Cu6Pd12Sb(0001) slab in No. 148 by r²SCAN → surface energy γ 1.36 J m⁻²
LaSr7Ba24O32 in No. 160 by r2SCAN0 → calculated E_g 0.00 eV
tetragonal VLaO4 in No. 141 by a fit to the RPA's screening (on r2SCAN's bands) → range-separation parameter μ 1.36 Å⁻¹
Al15Mg8CuO32 in No. 166 by r²SCAN → mean atomic volume 9.5 Å^3/atom
Sn2Ti6P in No. 189 by r²SCAN → ρ 5.87 g/cm^3, ΔE vs. competing phases -27 meV atom⁻¹, cohesive energy E_c 4.89 eV/atom, N(E_F) 0.66 per eV per atom
SnLiBr3(11-26) slab in No. 161 by r2SCAN+rVV10 → surface energy γ 0.22 J m⁻²
monoclinic GeP in C2/m, interstitial N by r2SCAN+rVV10, against HSE06's band edges → donor level below the CBM 1.01 eV, E_A − E_V 0.38 eV, deepest defect level measured from the nearest band edge 0.38 eV
In3CuSb2Te2 in No. 115 by r²SCAN → net magnetic moment μ 0.00 μB/atom
Ni3PtSi4 in Pm by r²SCAN → mean formation energy of a set of vacancies 1.08 eV
CuTb2KS4 in No. 63 by r²SCAN → ρ 4.98 g/cm^3, ΔE vs. competing phases -25 meV atom⁻¹
ZrTi in Pmma by r²SCAN → mean atomic volume 20.4 Å^3/atom
Sr16TaNb7O24N8 in Amm2 by r²SCAN → mean atomic volume 14.8 Å^3/atom
NbSr2O3N in No. 63 by r²SCAN → ρ 5.29 g/cm^3, ΔE vs. competing phases -22 meV atom⁻¹, cohesive energy E_c 6.02 eV/atom
Ta2Si in No. 140 by r²SCAN → formation energy of the most stable exchange antisite pair 4.94 eV
Zn5Sr2Si3(102) slab in No. 99 by r²SCAN → surface energy γ 0.98 J m⁻²
GaAlAsP in I212121, (110) surface by r²SCAN → surface energy γ 0.88 J m⁻²
GaInZnTe4 in No. 82 by HSE → calculated E_g^dir 1.83 eV
In3AlO6 in Ia-3 by r2SCAN+rVV10 → mean atomic volume 11.8 Å^3/atom
CuPbAsS3 in No. 31 by HSE → calculated E_g 1.70 eV [expt.: band gap = 1.33 eV (295 K)]
NbRh4In3 in Im-3m by r²SCAN → net magnetic moment μ 0.00 μB/atom
Al18Ni9Mn8Mo(10-1) slab in No. 12 by r²SCAN → surface energy γ 1.95 J m⁻²
AlZn7Sm16Sb32 in No. 121 by r2SCAN+rVV10 → E_form -0.86 eV/atom
HgCuF4 in No. 140 by r²SCAN → weighted surface energy of the Wulff shape 0.47 J m⁻², percentage of total facet area from the dominant form in the equilibrium morphology 45 %, flatness of the crystal's equilibrium form 1, particle elongation (Gibbs–Wulff construction) 1.24, sphericity Ψ of the equilibrium particle shape 0.92, formation energy of a 5 nm nanoparticle -1.680 eV/atom
Sn3Ti5 in No. 193 by r2SCAN+rVV10 → rigidity modulus 55 GPa, Young's modulus (Y) 144 GPa